Calculated properties

[DFT (PBEsol)] Ta5WRu4 (P4/mmm), (110) surface, 9.0 Å film: theoretical E_g = 0.0 eV
[DFT (r2SCAN)] AgAlSe2 (P42/m), Si substituting for Al, 1 in 8: total spin magnetic moment of the cell = 1 Bohr magnetons, largest on-site spin moment = 0.232 Bohr magnetons
[hybrid DFT (HSE06)] Sc4AsTe4 (C2/m): density of states within about 0.2 eV of the Fermi energy = 0.270 states/eV per atom
[DFT (PBEsol)] Ca2Rh4AlSi3 (C222), In substituting for Si (4-fold site), 1 in 9 (remark: doubtful: it relaxed to a cell whose proportions differ from the given one's by over 8%): energy of substitution = 0.9 eV
[HLE17] hexagonal YSi2, lithium dopant on a silicon site, 2.78% Li: density of states within about 0.4 eV of the Fermi energy = 0.538 states/eV per atom
[hybrid DFT (HSE06)] AuNiSb (F-43m), neutral Au vacancy, 24-atom cell, from the pure elements (remark: doubtful: it includes the strain energy of another functional's geometry): E_f = 0.7 eV
[DFT (r2SCAN)] Pb2Cd2SnS5 (R-3m), nitrogen dopant on a sulfur site (next to 3 Cd and 3 Pb), 1 in 20: cell parameter a = 3.997 Å, lattice constant c = 50.40 Å, mean dopant-site bond length (CN = 6) = 2.617 Å, relative change in volume per atom = -0.977 %
[DFT (r2SCAN)] Nb3Mo3CoAl (R3), iron dopant on a cobalt site, 1 in 4: energy of substitution = 0.1 eV